DFT results

Compound  Space group  Functional  Axial thermal expansivity (1/c)(dc/dT) at 300 K from the r2SCAN meta-GGA [ppm/K]
MgZr2O5  No. 63  r2SCAN, quasi-harmonic to first order  8.5